DFT results

crystal; space group; method; remark; E_mix (ref. GeS₂ and SiS₂, both P42/nmc) [meV per atom]
SiGeS4; I41/a; HISS+SOC; doubtful: it includes the strain energy of another functional's geometry; -4.713